At the optB86b-vdW level, Rh^h-stacked bilayer MoS2 (AbA AbA) (layers pressed together at 4 GPa, registry given from bottom to top, anions as capital letters) (remark: not checked against measurements; sensitive to the choice of valence shells) shows an enthalpy relative to AbA BcB stacking of 194.66 meV per unit cell and an interlayer gap Δz between the interfacial atomic planes of 3.285 Å.
According to optB86b-vdW, a 0°-aligned MoSe2 homobilayer with a lateral offset midway between those of AbA BcB and AbA CaC stacking (layers pressed together at 8 GPa, registry given from bottom to top, anions as capital letters) (remark: not checked against measurements; sensitive to the choice of valence shells) has an enthalpy relative to AbA BcB stacking of 66.76 meV per unit cell and an interlayer gap Δz between the interfacial atomic planes of 2.749 Å.
According to rev-vdW-DF2, a parallel bilayer of H-MoTe2 midway between AbA BcB and AbA CaC stacking (layers pressed together at 0.5 GPa, registry given from bottom to top, anions as capital letters) (remark: not checked against measurements; sensitive to the choice of valence shells) has an enthalpy relative to AbA BcB stacking of 27.48 meV per unit cell and an interlayer gap Δz between the interfacial atomic planes of 3.510 Å.